Calculated properties

PBE0-D3(BJ) gives the gas-phase reaction S(NH2)2 → S(NH2) + NH2 a S-N distance to the leaving ligand in the reactant of 1.672 Å, a total Wiberg-Mayer bond order to the leaving ligand of 0.99, a relaxed force constant of the bond that breaks of 337 N/m, a Bader charge on the leaving ligand in the reactant of -0.47 e and an electronic dissociation energy to unrelaxed fragments of 277 kJ/mol.